r2SCAN meta-GGA run on Mn2NiAuN (P4/mmm, No. 123) finished: partial DOS of Mn 3d states at EF per eV and Mn atom = 0.37, partial DOS of Ni 3d states at EF per eV and Ni atom = 0.61, partial DOS of Au 5d states at EF per eV and Au atom = 0.079, partial DOS of N 2p states at EF per eV and N atom = 0.12
r2SCAN meta-GGA run on calcium thioaluminate (Pnma, No. 62) finished: stiffness coefficient c11 = 90.3 GPa, stiffness coefficient c12 = 41.9 GPa, stiffness coefficient c13 = 41.8 GPa, stiffness coefficient c22 = 93.5 GPa, stiffness coefficient c23 = 34.4 GPa, stiffness coefficient c33 = 144 GPa
r2SCAN+rVV10 shifted to the HSE06 gap run on KPb2SbCl8 (P2/m, No. 10) finished: refractive index at 589 nm at 34° to the c axis = 2.09, refractive index at 589 nm for light polarized along b = 2.10, refractive index for 589 nm light polarised at an angle of 35° to the a-axis = 2.15
r2SCAN+U run on MnGaAm2O6 (P21/c, No. 14) finished: average partial charge on manganese by Bader partitioning = 1.80 e, average partial charge on gallium by Bader partitioning = 1.98 e, average partial charge on americium by Bader partitioning = 2.09 e, average partial charge on oxygen by Bader partitioning = -1.33 e
r2SCAN+rVV10 run on CsPuSeF2 (Cmcm, No. 63) finished: atomic volume = 25 Å^3/atom
r2SCAN meta-GGA run on MgV2Ga4 (I4/mmm, No. 139) finished: average volume of magnesium atoms by Bader partitioning = 6.2 Å3, average volume of vanadium atoms by Bader partitioning = 12.2 Å3, average volume of gallium atoms by Bader partitioning = 20.1 Å3
r2SCAN meta-GGA run on GdNbO4 (I41/a) finished: mean local plus induced spin moment per Gd atom = 7 μ_B
r2SCAN meta-GGA run on ScRh2Sb (P4/mmm, No. 123) finished: theoretical Eg^SOC = 0.00 eV